[revTPSS] Cs2Ag2ZrSe4 [C2] (remark: doubtful: it includes the strain energy of another functional's geometry): relative energy vs. the C222 ordering with 100% heteroatomic pairs = 121.4 meV/atom
[revPBE0] Cs₂Cu₂ZrTe₄ [#1] (remark: doubtful: it includes the strain energy of another functional's geometry): relative energy vs. the C222 ordering with 100% heteroatomic pairs = 106.8 meV/atom